Calculated properties

## Mn$_{3}$Co$_{3}$S$_{8}$ in R$\bar{3}$m, +2.4% (0001) biaxial strain
PBE results
out-of-plane strain normal to (0001): -1.556 %

## Ti$_{2}$TaAlC$_{2}$ in P6$_{3}$/mmc, -1.2% (0001) biaxial strain
PBEsol results
out-of-plane strain normal to (0001): 0.852 %

## In3GaTe2Se2 in P3m1, +1.5% biaxial strain in the (0001) plane
PBE+D3(BJ) results
out-of-plane strain normal to (0001): -1.299 %

## SrTiO3 in P63/mmc, +3.6% biaxial strain in the (0001) plane
PBEsol results
out-of-plane strain normal to (0001): -2.037 %

## TiSi$_{2}$C$_{3}$ in P3m1, -1.5% (0001) biaxial strain
PBEsol results
out-of-plane strain normal to (0001): 0.719 %

## InGaAl3As5 in R3m, +1.5% biaxial strain in the (0001) plane
PBE results
out-of-plane strain normal to (0001): -0.715 %

## C14 Laves phase NbFe2 in P63/mmc, -1.5% biaxial strain in the (0001) plane
PBEsol results
remark: doubtful
out-of-plane strain normal to (0001): 1.110 %

## Ge9Si in R3m, -3.6% biaxial strain in the (0001) plane
PBEsol results
out-of-plane strain normal to (0001): 1.489 %